{"formula": "MoN", "sg": "Pnma", "case": "one Ar atom captured by the Mo monovacancy, Ar next to 6 N and 8 Mo", "xc": "PBEsol on rescaled r2SCAN geometries", "remark": "not checked against measurements; the small cell strains the interstitial, raising its energy", "binding energy Eb between the vacancy and the Ar interstitial (zero-point vibrations omitted, positive if binding is favourable) [eV]": 5.51, "Ar–vacancy binding energy (relative to interstitial Ar, positive for attraction, with r2SCAN ZPE correction) [eV]": 5.50}